When CsPdCl$_3$ (space group Ibam) is calculated with r2SCAN+rVV10, the u$_{rms}$(Cs) along a at 298 K is 0.182 Å, the u$_{rms}$(Cs) along b at 298 K is 0.182 Å, the 298 K rms displacement ⟨u_c²⟩^(1/2) of cesium atoms is 0.175 Å, the u$_{rms}$(Pd) along a at 298 K is 0.114 Å, the u$_{rms}$(Pd) along b at 298 K is 0.131 Å and the 298 K rms displacement ⟨u_c²⟩^(1/2) of palladium atoms is 0.232 Å.
When Cu$_2$SiSe$_3$ (space group Cmc2$_1$) is calculated with r2SCAN meta-GGA, the u$_{rms}$(Se) along a at 298 K is 0.096 Å, the u$_{rms}$(Se) along b at 298 K is 0.096 Å and the 298 K rms displacement ⟨u_c²⟩^(1/2) of selenium atoms is 0.095 Å.